Simulation summary

| Compound | Space group | Method | Remark | Result |
|---|---|---|---|---|
| V2Cr3Si3 (031) | Ibam | r2SCAN meta-GGA | - | specific surface energy 2.2 J m⁻² |
| wurtzite MgS (10-10) | - | DD-RSH-CAM, as a correction to r2SCAN+rVV10 | about 0.3 eV less on a face of like energy | depth of the DD-RSH-CAM conduction band minimum below the vacuum level 2.17 eV; ionisation energy of the most stable surface (DD-RSH-CAM) 7.94 eV |
| LaCuIn5 (112) | P4/mmm | RPBE | - | RPBE-calculated adsorption energy E_ads for CO -0.53 eV |
| FeGe (510) | C2/m | r2SCAN meta-GGA | - | specific surface energy 1.3 J m⁻² |
| MoHg8As7P8 | P1 | r2SCAN meta-GGA | - | modulus of rigidity (G) 10 GPa; Young's modulus E 25 GPa |
| BiAl7C32N16H32Br24 | C2 | r2SCAN+D4 | - | crystallographic density D_x 2.78 g cm⁻³; formation energy ΔE_cp relative to the most competing phases 211 meV/atom |
| Pd3Pb2S2 | R-3m | RPBE | on (0001) | areal double-layer capacitance C_dl from DFT-RPBE 15.1 μF/cm²; PZC (RPBE) -0.56 V |
| NaSmF4 | P1 | r2SCAN meta-GGA | 4f moments left out | magnetization M 0.0 μB/atom |